Computed values

PBEsol predicts that Ti4AuC2As(11-20) (space group P-6m2, #187) (7.7 Å film) has a density of states within about 0.2 eV of the Fermi level of 0.644 states/eV per atom. LDA predicts that Sc5As4Se(110) (space group I4/m, #87) (6.0 Å film) has a density of states within about 0.2 eV of the Fermi level of 0.400 states/eV per atom. PBEsol gives the (110) surface of Ag3CuAl2 (space group P4mm) (6.4 Å film) a density of states within about 0.2 eV of the Fermi level of 0.272 states/eV per atom. rev-vdW-DF2 gives a sheet of Zr3TiSe2Te6 (space group P2/m) (1 layer) a density of states within about 0.2 eV of the Fermi level of 0.331 states/eV per atom. r2SCAN predicts that Ag2CuZn3(010) (space group Cmmm, #65) (12.6 Å film) has a density of states within about 0.2 eV of the Fermi level of 0.260 states/eV per atom. r2SCAN gives ordered W0.75Mo0.25N(110) (space group Pmn21, #31) (8.1 Å film) a density of states within about 0.2 eV of the Fermi level of 0.636 states/eV per atom. PBEsol gives MnCu3Al4 (space group P4/mmm, #123) a density of states within about 0.2 eV of the Fermi level of 0.375 states/eV per atom, a spin polarisation near the Fermi level of -38.96 %, a shear modulus (Hill average) of 63.63 GPa, a Young's modulus (Hill average) of 165.8 GPa, an elastic constant C11 of 189.1 GPa and an elastic constant C12 of 123.8 GPa. r2SCAN predicts that LaPb(001) (space group I41/amd, #141) (5.5 Å film) has a density of states within about 0.2 eV of the Fermi level of 1.067 states/eV per atom.